DFT results

1. zircon-type HfSiO<sub>4</sub>, V<sub>Hf</sub>, charge -1, spin 1/2, about C1 symmetry, nucleus: Hf with 8 O at 1.97 to 2.36 Å, 2.36 Å from the atom with the most spin: r2SCAN on HSE06 geometries (remark: this charge is never the stable one) net spin on the atom (in its Voronoi cell) -0.009 electrons
2. rock-salt MgO, Na<sub>Mg</sub>: HSE06 (remark: not checked against measurements) zero phonon line (electron capture at charge 0) 6.23 eV, relaxation energy (electron capture at charge 0) 0.94 eV, mean phonon energy (electron capture at charge 0) 67 meV, lower bound on the Huang Rhys factor (electron capture at charge 0) 14.0, classical barrier to nonradiative capture (electron capture at charge 0) 7.39 eV, emission peak if radiative (electron capture at charge 0) 5.29 eV
3. methylated amorphous SiO2 (a model of SiOCH), with 2.8 Si-CH3 and 1.4 OH per nm², carrying the product of O-H* + RuCp2 → O-Ru(C5H5)* + CpH, reaction Ru(C5H5)* + H2 → RuH* + CpH, 1.45 nm² cell: rev-vdW-DF2//r2SCAN+rVV10 (remark: not checked against measurements; a lower path may exist; a spin crossing wasn't calculated; its electronic state is in doubt; one patch of a glass that a learned potential made; the slab may have a lower form) activation barrier (from the adsorbed state) 1.40 eV, transition-state energy (relative to the separated reactants) 1.00 eV
4. amorphous InGaZnO_x (In/Ga/Zn molar ratio 2/1/3), O atom (bonded to 1 In and 3 Zn; 3.58 Å from the defect) at interstitial H (charge -1; as a hydroxyl; nearest metals Ga at 2.4 Å, Zn at 2.5 Å, Zn at 2.5 Å, In at 2.5 Å and Zn at 2.6 Å): r2SCAN (remark: not checked against measurements; a learned potential made the glass; it may ionize in a larger cell; metals trap two of the electrons, and in HSE06 such forms are almost never as stable as charge +1; includes a lasting rearrangement of the glass; without the cell's charged background, about 0.2 eV higher per unit of positive charge; with the core hole its sign may differ) initial-state O 1s binding-energy shift (relative to its element's mean in the defect-free film) -0.20 eV, initial-state O 1s binding-energy shift (relative to the same atom without the defect) -0.19 eV